First-principles data

compound	method	remark	result
non-crystalline In0.5Hf0.26Zr0.24O1.75	r2SCAN+rVV10	a learned potential made the glass	site-averaged Hf Born charge 4.98 e; site-averaged In Born charge 3.37 e; site-averaged O Born charge -2.39 e; site-averaged Zr Born charge 5.01 e
non-crystalline Hf0.7Sr0.3O1.7	r2SCAN+rVV10	a learned potential made the glass	site-averaged Hf Born charge 4.70 e; site-averaged O Born charge -2.39 e; site-averaged Sr Born charge 2.57 e
non-crystalline Si0.61B0.32Zn0.07O1.77	r2SCAN+rVV10	a learned potential made the glass	site-averaged B Born charge 2.22 e; site-averaged O Born charge -1.58 e; site-averaged Si Born charge 3.19 e; site-averaged Zn Born charge 1.88 e
non-crystalline zinc indium oxide (In/(Zn+In) = 0.33)	r2SCAN+rVV10	a learned potential made the glass	site-averaged In Born charge 3.17 e; site-averaged O Born charge -2.11 e; site-averaged Zn Born charge 2.11 e